Calculated properties

GGA-PBEsol predicts that GeTi3O8 (R3m) (+3.6% biaxial strain in the (0001) plane) has a CBM effective mass of 1.36 m₀.
PBE+D3 predicts that InB6As7 (Fmm2) has a mean density of states in a window of roughly ±0.4 eV centred on E_F of 0.064 states/eV per atom.
GGA-PBE predicts that YScSb4 (Amm2) (1.5 GPa) has a first-shell Sb bond distance (max.) of 3.749 angstrom and a relative change in volume ΔV/V_0 of -2.458 %.
PBE+D3(BJ) gives W4Se7Te (P3m1) (-3.6% (0001) biaxial strain, out-of-plane dimension fixed) a theoretical energy gap of 0.62 eV.
revPBE gives Sc2Fe17C3 (R-3m) (under uniaxial strain of +2.4% in the [0001] direction) a mean density of states in a window of roughly ±0.4 eV centred on E_F of 0.968 states/eV per atom, a spin polarisation of the electronic states near the Fermi level of -7.62 % and a largest atomic spin magnetic moment of 2.428 μB.
DFT-LDA predicts that IrMn3N (Pm-3m) (remark: doubtful) has a mean density of states in a window of roughly ±0.2 eV centred on E_F of 1.265 states/eV per atom.
GGA-PBEsol predicts that a free-standing 2D crystal of AlN has a valence band maximum below the vacuum level of 5.42 eV.
MACE-MPA-0 (machine-learned potential) predicts that BaPbSn2O6 (P4/mmm) (-1.6% uniaxial strain along [110]) has an E_strain of 2.372 meV per atom and a stress along the uniaxial loading direction (positive for tension) of -3.337 GPa.
GGA-PBEsol gives Hf4AgCu (C2/m) (-3% uniaxial strain along [001], other dimensions held) (remark: doubtful) an E_strain of 11.32 meV per atom.
DFT-LDA gives wurtzite SiGe a bulk modulus of 86 GPa.
GGA-PBEsol predicts that AuCuSbBi (P3m1) has an atomic volume of 21.9 Å^3/atom.
GGA-PBEsol gives CsCl-type TiAu a magnetic moment per atom of 0.39 μB/atom.
r²SCAN gives a sheet of W3S5Se (+0.75% uniaxial strain along a shortest lattice vector) (remark: doubtful) an electron affinity χ of 3.84 eV.
GGA-PBE gives Hf2N2S (P63/mmc) an E_form of -1.77 eV/atom.
r²SCAN predicts that HfNbCN (R3m) (-1.5% uniaxial strain along [1-100]) has a mean density of states in a window of roughly ±0.2 eV centred on E_F of 0.320 states/eV per atom, a ⟨v_F⟩ of 6.811 10⁵ m/s, an E_strain of 3.721 meV per atom and a stress along the uniaxial loading direction (positive for tension) of -6.852 GPa.
PET-MAD-S 1.6 (machine-learned potential) predicts that Au3Pb (Pmmn) has a bulk modulus of 67 GPa.
DFT-LDA predicts that LaY (P-6m2) (4 GPa) has a mean density of states in a window of roughly ±0.2 eV centred on E_F of 1.435 states/eV per atom.
HSE06@PBE predicts that a free-standing 2D crystal of Sb4SSe2Te3 has a theoretical energy gap of 1.02 eV.
r²SCAN gives C5Si (P3m1) (+1.5% (0001) biaxial strain, out-of-plane dimension fixed) a CBM effective mass of 0.42 m₀.
GGA-PBE gives Cs2AgInCl6 double perovskite (0.5 GPa) a theoretical smallest direct gap of 0.996 eV.
GGA-PBEsol gives Ni3Sn2Bi2 (Cm) (under uniaxial strain of +2% in the [100] direction) an atomic volume of 19.1 Å^3/atom.
PBE+D3(BJ) predicts that SrGe2 (P-3m1) has a theoretical energy gap of 0.00 eV.
GGA-PBEsol gives InAl3P2As2 (R3m) (-1.5% (0001) biaxial strain) a CBM effective mass of 0.33 m₀.
GGA-PBE gives LiCuCl2 (R-3m) an atomic volume of 17.1 Å^3/atom.